SrPbAlTaO6 in F-43m
functional: HSE06+BSE
E_b (lowest direct exciton): 0.628 eV
refractive index n at 589 nm with electron-hole interaction: 2.445

ZrO2 in Pca2_1
functional: HSE06+BSE
E_b (lowest direct exciton): 0.572 eV
lowest bright exciton energy: 5.119 eV
refractive index n at 589 nm with electron-hole interaction: 2.240
experiment: ZrO2 (phase not stated): refractive index 2.13

K2SnF6 in P-31m
functional: HSE06+BSE
E_b (lowest direct exciton): 3.248 eV
lowest bright exciton energy: 5.259 eV
refractive index n at 589 nm with electron-hole interaction: 1.445

Rb3LaI6 in C2/m
functional: HSE06+BSE
remark: doubtful
E_b (lowest direct exciton): 1.560 eV
lowest bright exciton energy: 3.664 eV
refractive index n at 589 nm with electron-hole interaction: 1.984